{"formula": "RhSi", "sg": "P213", "case": "B20 structure, (001)[100] slip system sheared, remaining stresses relaxed", "xc": "DFT-r2SCAN", "remark": "this method missed its lab check", "theoretical shear strength at the first true-stress peak [GPa]": 12.7, "ideal-strength-to-shear-modulus ratio": 0.124}
{"formula": "AlNi", "sg": "Pm-3m", "case": "under (001)[100] shear, all other stress components relaxed", "xc": "DFT-r2SCAN", "remark": "this method missed its lab check; in r2SCAN an instability sets in before the peak", "theoretical shear strength at the first true-stress peak [GPa]": 21.6, "ideal-strength-to-shear-modulus ratio": 0.163}